DFT results

Crystal & Space group & System & Method & Remark & Result \\
\hline
monoclinic palladium tin lead germanide Pd4SnPbGe2 & Pm & 1 + 1 superlattice & r2SCAN & - & density of states within about 0.4 eV of the Fermi energy 0.281 states/eV per atom \\
Pb2STe & Pm & - & r2SCAN & doubtful: it includes the strain energy of another functional's geometry & formation energy from the elements -0.54 eV per atom \\
monoclinic S2SeTeZn4 & Pm & 2 + 2 superlattice & LDA & - & electron effective mass 0.13 m_e \\
trigonal calcium aluminum lead silicide CaAl2PbSi & P3m1 & - & PBE+D3(BJ) & doubtful: it includes the strain energy of another functional's geometry & formation energy from the elements -0.13 eV per atom \\
iron(II) bromide (FeBr2) & - & atomically thin sheet, two layers, parallel, Br over a deeper Br & HSE06 & doubtful: this k-mesh is coarse for a metal & E_vac − E_F 5.36 eV \\
YIrMg & Imma & - & PBE & - & density of states within about 0.4 eV of the Fermi energy 0.621 states/eV per atom \\
MoSeTe & - & sheet & revPBE & - & calculated band gap 1.31 eV \\
trigonal NiPdSeTe & P3m1 & - & PBE+D2 & - & density of states within about 0.4 eV of the Fermi energy 0.623 states/eV per atom \\
Mo4S4Se3Te & Pm & - & LDA & - & hole effective mass m_h* harmonically averaged over directions 0.952 m_e \\
hexagonal lanthanum cerium chloride LaCeCl6 & P-6 & - & PBE & - & formation energy from the elements -2.36 eV per atom \\
orthorhombic scandium aluminum nitride Sc2AlN3 & Immm & - & LDA & doubtful: it includes the strain energy of another functional's geometry & formation energy from the elements -2.04 eV per atom \\
hexagonal sodium bismuthide & P63/mmc & - & PET-OMat-S (machine-learned potential) & - & volume 31.9 A^3/atom \\
molybdenum disulphide (MoS2) & - & atomically thin sheet & HSE06 & - & CBM depth below vacuum 3.96 eV \\
trigonal titanium molybdenum tungsten carbide Ti2MoWC2 & P3m1 & 1 + 1 superlattice & MACE-MPA-0 (machine-learned potential) & - & formation energy from the elements -0.50 eV per atom \\
indium monoselenide (InSe) & - & atomically thin sheet, two layers, parallel, Se over a hollow & optB86b-vdW & - & CBM depth below vacuum 4.82 eV \\
monoclinic ordered ZnSe0.5S0.5 & Cm & - & r2SCAN & - & formation energy from the elements -0.90 eV per atom \\